Calculated properties

CuAgZnBr4 (space group P1), P1 order with 67% unlike pairs; HSE06 hybrid DFT (remark: doubtful: it includes the strain energy of another functional's geometry); energy relative to the P222 ordering 16.23 meV/atom